[r2SCAN+U and HSE06] CrTiWO₆ [P4₂nm]: largest shear thickness coupling k2 = 0.1 %, largest clamped film e31f = 0.15 C/m², largest harvesting figure = 0.08 GPa